Calculated properties

Calculations on Ba4PoI4 (space group C2/m) with r2SCAN+SOC yield a calculated band gap of 0.00 eV. With HSEsol, we obtain for the (001) surface of Ti2MoC3 (space group Pnma) (4.6 Å film) a calculated band gap of 0.00 eV. With PBEsol, we obtain for a (0 1 0) slab of BaAgBiTe3 (space group P2_1/m) (slab thickness = 9.0 Å) a calculated band gap of 1.12 eV. Calculations on a (1 1 0) slab of Ru3PtGeSi3 (space group P4mm) (slab thickness = 6.3 Å) with HSE06 yield a calculated band gap of 0.00 eV. Calculations on Sc3Pt2Ag3 (space group P-62m) with HSE06 yield a calculated band gap of 0.00 eV. Calculations on the (100) surface of ScNi2P2 (space group I4/mmm) (5.6 Å film) with HSE06 yield a calculated band gap of 0.00 eV. Calculations on the (110) surface of Ti3Al7 (space group C2/m) (11.2 Å film) with SCAN+rVV10 yield a calculated band gap of 0.00 eV. With N12-SX, we obtain for the (110) surface of MgVO3 (space group Cmcm) (18.6 Å film) a calculated band gap of 3.28 eV. Calculations on a (100) film of PdCu3 (about 7 Å thick) with LDA yield a calculated band gap of 0.00 eV. With r²SCAN, we obtain for the (100) surface of V7Ru (space group I4/mmm) (10.5 Å film) a calculated band gap of 0.00 eV. In the lab, AgAlS2 (chalcopyrite, I-42d) shows a band gap of 3.13 eV. With sX-LDA, we obtain for silver aluminium sulfide (space group Fdd2) a calculated band gap of 2.88 eV. With HSEsol, we obtain for the (10-10) surface of RuRh2Ga3 (space group P-3m1) (11.0 Å film) a calculated band gap of 0.00 eV. Experimentally, bulk YNbO4 (C2/c) has a band gap of 4.1 eV. Calculations on a (1 0 1) slab of tetragonal yttrium niobate (slab thickness = 14.0 Å) with HSE12s (remark: doubtful: the cells may differ in a second way, such as a distortion that only some of them made, so their differences needn't come from the stated change) yield a calculated band gap of 5.47 eV. Calculations on an atomically thin sheet of TiNbSe (space group P4/nmm) (2L) with MS-B86bl yield a calculated band gap of 0.00 eV. With r²SCAN, we obtain for a (001)-oriented slab of WAl (around 12 Å thick, {100} surface in the parent cubic setting, substitutional Si on the outermost Al sites) a calculated band gap of 0.00 eV. Calculations on the (110) surface of Ge2SnTe4 (space group C2/m) (11.6 Å film) with r²SCAN yield a calculated band gap of 0.00 eV. With HSE06, we obtain for VSnS4 (space group P2_1/c) a calculated band gap of 0.00 eV. Calculations on Mn3GeC (space group I4/mcm) with r²SCAN yield a calculated band gap of 0.00 eV. With r2SCAN+rVV10, we obtain for a (1 0 0) slab of ZrTiCu (space group P4/nmm) (slab thickness = 4.6 Å) a calculated band gap of 0.00 eV. With HSE06, we obtain for a (11-20)-oriented slab of ZrAuGa (thickness ~9 Å, Ag replacing the outermost Au atoms) a calculated band gap of 0.00 eV. Calculations on a (11-20) slab of Nb4B2SnAs (space group P-6m2) (slab thickness = 5.0 Å) with HSE06 yield a calculated band gap of 0.00 eV. Calculations on BaPt2Al2 (space group P4/nmm) with PBEsol+SOC yield a calculated band gap of 0.00 eV. Calculations on Sc3TeSe (space group P2_1/m) with LDA yield a calculated band gap of 0.00 eV. Calculations on BaSrCuO3 (space group C2/c) with LDA (remark: doubtful: a missing or small moment may come from starting with too little spin, or none) yield a calculated band gap of 0.00 eV.